First-principles data

| crystal | symmetry | system | functional | remark | a$_{iso}$(⁹¹Zr) [MHz] |
|---|---|---|---|---|---|
| m-zirconia | - | As on the O site, charge +2, spin 1/2, on the O site with 3 Zr at a mean 2.09 Å, about C1 symmetry, nucleus: Zr with 6 O at 2.05 to 2.21 Å and 1 As at 2.58 Å, 2.58 Å from the atom with the most spin | DD-PBE0 on HSE06 geometries | this charge is never the stable one; the isotropic part is numerically unsure by about 3 MHz; the isotropic part lacks core polarization | -6.55 |
| HfZrO$_4$ (HZO) | Pc | Al–vacancy defect pair (Al$_{Hf}$–Va$_{O}$), polar orthorhombic phase, Hf and Zr in alternate (001) planes, charge 0, spin 1/2, on the O site with 2 Hf and 2 Zr at a mean 2.19 Å, about C1 symmetry, nucleus: Zr with 6 O at 2.03 to 2.26 Å, 3.52 Å from the atom with the most spin | DD-PBE0 on HSE06 geometries | hardly checked against measurements for such a metal; much of the isotropic part may be the PAW potential's error; the isotropic part is numerically unsure by about 3 MHz; the orbital term is left out, and may be large; the isotropic part lacks core polarization | -53.7 |